formula  symmetry  system  method  result
VMo3Ge8  Immm  -  DFT (PBEsol)  volume 14.7 Å³/atom
Sr3Mn2FeO9  P3m1  neutral manganese-site vacancy (site 1 of 2), 45-atom simulation cell  r²SCAN+rVV10  density of states within about 0.4 eV of the Fermi level 0.378 states/eV per atom; spin polarisation near the Fermi level -44.84 %; net spin moment of the cell 6.983 μB; largest spin moment on one atom 2.531 μB